Q: What does PBEsol (partly with r²SCAN force constants) + T-matrix and Boltzmann transport give for the point defect Zn_i in α-Ga2O3 (q = +2, defect density 1×10²⁰ cm⁻³, without phonon-carrier scattering, orientational average) (remark: the same calculation in r2SCAN missed its lab check on dopants that give free carriers; the defect's scattering is probably a little low)?
A: The κL (300 K, massless defect, IFC perturbation only) is 12.2 W/(m K).

Q: What does HISS give for the V_PF complex close to the In0.5Ga0.5As(pseudomorphic)/InP(001) interface (at a depth of 2.3 Å in the InP from interface 1) (remark: one site in one model; not checked against measurements)?
A: The reaction energy ΔE of passivation by atom exchange with F2 molecules, for a Fermi level in the middle of the In0.5Ga0.5As band gap (ΔE < 0 if exothermic) is -4.21 eV and the passivation energy ΔE_pass with HF as precursor and 1/2 H2 as by-product (negative = exothermic), EF at midgap of In0.5Ga0.5As is -1.17 eV.

Q: What does binary-encounter-Bethe (BEB) theory on G0W0 levels//ωB97X-D3(BJ) give for gaseous Si(OMe)3(StBu) (name: (tert-butanethiolato)trimethoxysilane) (remark: not checked against measurements)?
A: The 10 eV total electron ionisation (EI) cross-section is 0.195 Å², the 12 eV total electron ionisation (EI) cross-section is 1.09 Å², the 15 eV total electron ionisation (EI) cross-section is 4.20 Å², the 20 eV total electron ionisation (EI) cross-section is 11.3 Å², the 30 eV total electron ionisation (EI) cross-section is 21.9 Å² and the 50 eV total electron ionisation (EI) cross-section is 30.8 Å².

Task: estimate the r2SCAN result for tetragonal (P42/nmc) HfO2 with Ca on 3.12% of the cation sites and Mo on 3.12% of the cation sites (stress-free, one quasi-random Hf30CaMoO64 cell) (remark: not checked against measurements; the tetragonal cell is distorted, and is tetragonal only on average).
Answer: orientationally averaged ε∞ 4.75

Task: estimate the r²SCAN molecular dynamics result for one impact of a neutral 50 eV Ar atom on fluorinated monoclinic HfO2(-111), with 18.3 F per nm² (incident along the normal, aimed at a point 0.1 Å from the highest Hf atom, on a line that passes 0.54 Å from F 1.8 Å above the top and 0.10 Å from Hf at the top, slab at 0 K, depths below the host's highest atom, negative above it) (remark: the total energy wasn't well conserved; one trajectory, not a mean).
Answer: E_kin,proj(t = 0.8 fs) 50.01 eV, E_kin,proj(t = 5 fs) 49.85 eV, E_kin,proj(t = 9.2 fs) 47.97 eV, E_kin,proj(t = 13.7 fs) 36.22 eV, E_kin,proj(t = 16.8 fs) 23.25 eV and E_kin,proj(t = 20.1 fs) 16.27 eV

Q: What does harmonic transition-state theory on r²SCAN+rVV10//rev-vdW-DF2 give for the reaction SiH4* → SiH3* + H* on Ru/Si-terminated CsCl-type RuSi(110) precovered with 8.2 Cl per nm² (0.97 nm² cell) (remark: the same calculation in rev-vdW-DF2 missed its lab check on clean surfaces' barriers; the layer has a lower arrangement that the search missed; the surface itself rearranges; the layer rearranges into a higher form than its reference, and a lower one may exist; the search may have missed a lower arrangement of the layer; any barrier to entering the layer is left out)?
A: The log10 of the reactive sticking probability at 300 °C, assuming no blocking by the layer is -1.6.

Q: What does CCSD(T)//ωB97X-D3(BJ) give for the gas-phase dissociative ionization e⁻ + HiPr-fmd → (CH3)2CHNCHNH + iPr⁺ + 2 e⁻ (parent molecule: N,N'-diisopropylformamidine)?
A: The thermodynamic threshold (T = 0 K) is 10.88 eV.

Task: estimate the HSE06 result for W on Hf's site next to interstitial O in HfZrO4 in Pc (polar orthorhombic phase, Hf and Zr in alternate (001) planes, charge -1, spin 1/2, about C1 symmetry, nucleus: O with 1 W at 1.97 Å, 1 Hf at 2.07 Å and 1 Zr at 2.28 Å, 1.97 Å from the atom with the most spin).
Answer: smallest-magnitude principal value of the ¹⁷O hyperfine tensor 7.63 MHz, principal component of A(¹⁷O) with the second-largest magnitude -8.84 MHz, largest-magnitude principal value of the ¹⁷O hyperfine tensor 8.97 MHz and core spin-polarisation contribution to A_iso(¹⁷O) 2.10 MHz